{"formula": "Si(100)-(2×1):H with one H bonded to each Si of every dimer", "case": "gain peak (mostly the antisymmetric C-H stretch of CH3 bonded to C) in the infrared difference spectrum (after less before, reacting groups only, field normal to the surface, 20 cm-1 line width) of the step Si-H* + Si(nPr)Cl3 → Si-Si(nPr)Cl2* + HCl, 1.2 nm² supercell", "xc": "r2SCAN+rVV10", "remark": "the product may have lower forms", "harmonic vibrational wavenumber ν̃ [cm^-1]": 3086}
{"formula": "a-SiO2 surface at a coverage of 4.1 OH/nm²", "case": "band of the antisymmetric C-H stretch of CH3 bonded to C (2 modes per cell) at the reacting site after the step O-H* + Si(nPr)Cl3 → O-Si(nPr)Cl2* + HCl, 1.5 nm² supercell", "xc": "PBEsol", "remark": "such values missed their lab check in r2SCAN+rVV10; one small patch, and a learned potential made the glass; the product may have lower forms", "harmonic band position averaged over modes with intensities as weights [cm^-1]": 3028}